Calculated properties

LaCeAs2O8 (I-4m2) was studied in r²SCAN+U shifted to the HSE06 gap, where its refractive index in the long-wavelength limit equals 1.78, its ε∞ equals 3.16, its index of refraction at 589 nm equals 1.80, its Δn(λ → ∞) equals 0.072, its optical birefringence at 589 nm equals 0.074 and its νd equals 57. Within r²SCAN shifted to the HSE06 gap, Pm2LaRb3O6 (C2/m) is found to have a refractive index in the long-wavelength limit of 1.85, an ε∞ of 3.43, an index of refraction at 589 nm of 1.88, a Δn(λ → ∞) of 0.080, an optical birefringence at 589 nm of 0.087 and a νd of 36. Within r²SCAN shifted to the HSE06 gap, Al5CuSe8 (P-42m) is found to have a refractive index in the long-wavelength limit of 2.40, an ε∞ of 5.74, an index of refraction at 589 nm of 2.53, a Δn(λ → ∞) of 0.061, an optical birefringence at 589 nm of 0.082 and a direct absorption onset at α = 1 μm⁻¹ of 2.63 eV. Within r²SCAN shifted to the HSE06 gap, In2Ba2O5 (Pmm2) is found to have a refractive index in the long-wavelength limit of 2.02, an ε∞ of 4.06, an index of refraction at 589 nm of 2.10, a Δn(λ → ∞) of 0.106, an optical birefringence at 589 nm of 0.121 and a direct absorption onset at α = 1 μm⁻¹ of 2.90 eV. NpCa2Na2O6 (C2/m) was studied in r²SCAN shifted to the HSE06 gap, where its refractive index in the long-wavelength limit equals 1.80, its ε∞ equals 3.25, its index of refraction at 589 nm equals 1.83, its Δn(λ → ∞) equals 0.122, its optical birefringence at 589 nm equals 0.132 and its νd equals 35. PdTeO3 (C2/m) was studied in r²SCAN+rVV10 shifted to the HSE06 gap, where its refractive index in the long-wavelength limit equals 2.27, its ε∞ equals 5.16, its index of refraction at 589 nm equals 2.40, its Δn(λ → ∞) equals 0.224, its optical birefringence at 589 nm equals 0.289 and its direct absorption onset at α = 1 μm⁻¹ equals 2.67 eV. Within r²SCAN+rVV10 shifted to the HSE06 gap, CrSr3P3 (Cmce) is found to have a refractive index in the long-wavelength limit of 3.39, an ε∞ of 11.5, an index of refraction at 589 nm of 2.68, a Δn(λ → ∞) of 0.666, an optical birefringence at 589 nm of 0.702 and a direct absorption onset at α = 1 μm⁻¹ of 0.74 eV. Within r²SCAN shifted to the HSE06 gap, Pb2C2O4Cl2 (C2/m) is found to have a refractive index in the long-wavelength limit of 2.03, an ε∞ of 4.12, an index of refraction at 589 nm of 2.09, a Δn(λ → ∞) of 0.154, an optical birefringence at 589 nm of 0.162 and a νd of 25. Within r²SCAN+rVV10 shifted to the HSE06 gap, C11H10Cl2N4OZn (Fdd2) is found to have a refractive index in the long-wavelength limit of 1.72, an ε∞ of 2.96, an index of refraction at 589 nm of 1.76, a Δn(λ → ∞) of 0.036, an optical birefringence at 589 nm of 0.052 and a νd of 24. ScLiGeS3 (P2_1/m) was studied in r²SCAN+rVV10 shifted to the HSE06 gap, where its refractive index in the long-wavelength limit equals 2.71, its ε∞ equals 7.34, its index of refraction at 589 nm equals 3.02, its Δn(λ → ∞) equals 0.258, its optical birefringence at 589 nm equals 0.436 and its direct absorption onset at α = 1 μm⁻¹ equals 1.96 eV. Within r²SCAN+rVV10 shifted to the HSE06 gap, Hg2Rb3Br7 (Cmmm) is found to have a refractive index in the long-wavelength limit of 2.04, an ε∞ of 4.18, an index of refraction at 589 nm of 2.38, a Δn(λ → ∞) of 0.024, an optical birefringence at 589 nm of 0.090 and a direct absorption onset at α = 1 μm⁻¹ of 1.79 eV. NpYBa2O6 (C2/m) was studied in r²SCAN shifted to the HSE06 gap, where its refractive index in the long-wavelength limit equals 1.97, its ε∞ equals 3.87, its index of refraction at 589 nm equals 2.00, its Δn(λ → ∞) equals 0.016, its optical birefringence at 589 nm equals 0.018 and its νd equals 38. RbGd(SO4)2·H2O (P2_1/c) was studied in r²SCAN shifted to the HSE06 gap, where its refractive index in the long-wavelength limit equals 1.56, its ε∞ equals 2.44, its index of refraction at 589 nm equals 1.57, its Δn(λ → ∞) equals 0.019, its optical birefringence at 589 nm equals 0.019 and its νd equals 96. Within r²SCAN shifted to the HSE06 gap, W2ZnCuSr4O12 (P4/m) is found to have a refractive index in the long-wavelength limit of 2.04, an ε∞ of 4.15, an index of refraction at 589 nm of 2.09, a Δn(λ → ∞) of 0.080, an optical birefringence at 589 nm of 0.110 and a νd of 23. Within r²SCAN shifted to the HSE06 gap, K3TaO4 (Fmm2) is found to have a refractive index in the long-wavelength limit of 1.67, an ε∞ of 2.80, an index of refraction at 589 nm of 1.69, a Δn(λ → ∞) of 0.018, an optical birefringence at 589 nm of 0.019 and a νd of 47. YSrBO4 (P2_1/m) was studied in r²SCAN shifted to the HSE06 gap, where its refractive index in the long-wavelength limit equals 1.82, its ε∞ equals 3.31, its index of refraction at 589 nm equals 1.84, its Δn(λ → ∞) equals 0.039, its optical birefringence at 589 nm equals 0.039 and its νd equals 59.